Computed values

Task: estimate the r2SCAN+rVV10 result for Na₂MnHfTe₄ (P2/m).
Answer: hole mass (along b) 0.31 m_e, hole mass (normal to the bc plane) 0.99 m_e and hole mass (along c) 2.4 m_e